Formula	Space group	System	Functional	Result
YIr₃P	I4mm	-	r²SCAN	G 83 GPa; Young modulus 221 GPa
Ba4Sn2Bi5	P2/m	-	r2SCAN+rVV10, with independent particles	film extinction coefficient at 193 nm 1.76; n_film(193 nm) 1.05
SrMnO₂Br	Cmcm	-	r2SCAN+U	thermal-conductivity-weighted median phonon mean free path Λ_50 at 300 K (Boltzmann transport, r2SCAN with Hubbard U) 11.7 nm; Γ_4ph/Γ_total of heat-carrying phonons at 300 K (r2SCAN+U, BTE) 14.0 %
Cd₂MnTe₃	P3m1	(101̄2) facet	r2SCAN+rVV10	surface energy 0.45 J/m²
Ni₆O₇	P1̄	-	r2SCAN+U	ΔE_f -1.10 eV/atom
Cs₂Ag₂HfS₄	C222	-	full matrix elements in PBEsol, on HSE06's bands	full-matrix-element electron mobility 38 cm²/(V s); μ_p (full-matrix-element calculation) 8 cm²/(V s)
BiCrO3	C2/c	-	Meep, on r2SCAN with the gap of HSE06	extinction ratio of the wire-grid polariser at a wavelength of 365 nm 1.1 dB; wire grid polarizer transmission (365 nm) 95 %
La₆CoHg₂	Amm2	-	r²SCAN	hyperbolic window width ΔE 0.00 eV; CIELAB chroma C*_ab 2; lightness L* 84.6; CIELAB a* -1; b* value 2; smallest principal value of ħω_p 1.66 eV